Calculated properties

(CH3)2NNH2* → N(CH3)2* + NH2* on Mo(110) by rev-vdW-DF2 (remark: not checked against measurements) => energy change of the surface reaction, each species adsorbed on its own -2.32 eV
gaseous RuBr3⁻, quintet, anion of: ruthenium tribromide by ωB97X-D3(BJ) => mode 1 harmonic frequency (6 modes sorted low to high) 46 cm⁻¹, mode 2 harmonic frequency (6 modes sorted low to high) 46 cm⁻¹, mode 3 harmonic frequency (6 modes sorted low to high) 66 cm⁻¹, mode 4 harmonic frequency (6 modes sorted low to high) 187 cm⁻¹, mode 5 harmonic frequency (6 modes sorted low to high) 247 cm⁻¹, mode 6 harmonic frequency (6 modes sorted low to high) 247 cm⁻¹